First-principles data

[HSE06 hybrid DFT] La2Si2O7 (lanthanum disilicate) in C2/m: calculated energy gap = 6.16 eV